We ran PBEsol ΔSCF on r2SCAN geometries on Mg on Ti's site next to interstitial H in rutile TiO2 (space group P42/mnm) (charge -1, atom: O with 2 Ti at 1.85 to 1.89 Å and 1 Mg at 2.05 Å, 2.1 Å from the defect) (remark: such values missed their lab check) and found that its core-level O 1s binding-energy shift (relative to the perfect crystal) is -0.18 eV.